YNiGa2 (space group Cmcm, orthorhombic)
functional: r2SCAN
volume-specific absorption cross-section σ_abs/V of a small sphere in H₂O (400–700 nm): 17 μm²/μm³
volume-specific absorption cross-section σ_abs/V of a small sphere in H₂O (700–1350 nm): 5.0 μm²/μm³

C24H38N8O8 (space group P-1)
functional: HSE06
calculated band gap: 3.42 eV

Ba6Ag2N (space group P2_1/c, monoclinic)
functional: r2SCAN
minimum barium–nitrogen bond distance d_min: 2.73 Å
minimum barium–silver bond distance d_min: 3.41 Å

arsenopyrite-type RuSbS
functional: r2SCAN
bulk/shear modulus ratio: 1.47
longitudinal sound velocity v_L: 5.97 km s⁻¹
transverse elastic wave velocity v_t: 3.56 km s⁻¹
v_m: 3.95 km s⁻¹
T_D: 444 K
lower limit of lattice thermal conductivity: 1.0 W/m·K

NbAl10 (space group Fd-3m)
functional: r2SCAN
N_4d(E_F) of Nb in states/(eV·Nb atom): 0.65
N_3p(E_F) of Al in states/(eV·Al atom): 0.27

Sr2DyBiO6 (space group R-3, rhombohedral)
functional: r2SCAN shifted to the HSE06 gap
ordinary index n_o at 589 nm (E ⊥ c): 2.04
refractive index at 589 nm for light polarized along c: 2.01

La4AsSe3 (space group I4/mmm, tetragonal)
functional: r2SCAN+rVV10
bulk modulus B_0: 75 GPa

Ba2AuTeSe5 (space group Cmc2_1, orthorhombic)
functional: r2SCAN+rVV10
cell volume per atom: 28.7 Å³/atom